DFT results

vdW-DF-cx gives C$_{3}$Mo$_{2}$Zr$_{2}$ (R$\bar{3}$m, #166) a D(E) averaged from about 0.2 eV below to about 0.2 eV above E$_{F}$ of 0.389 states/eV per atom.
DFT-r2SCAN predicts that Cd$_{4}$Sr (I4/mmm, #139) (using the SrIn$_{4}$ cell parameters) has a D(E) averaged from about 0.2 eV below to about 0.2 eV above E$_{F}$ of 0.569 states/eV per atom.
DFT-PBEsol predicts that LaPdNi4 (Cmmm) has a speed of sound (longitudinal, polycrystalline) of 5.094 km s⁻¹, a transverse sound velocity v$_{t}$ of the polycrystalline aggregate of 2.648 km s⁻¹ and a θ$_{D}$ from elastic constants of 361.7 K.
DFT-r2SCAN predicts that BiO$_{2}$SY (P3m1, #156) (using the LaBiO$_{2}$S cell parameters) (remark: without LO-TO splitting) has a highest phonon wavenumber at q = 0 (without LO–TO splitting) of 407 cm-1.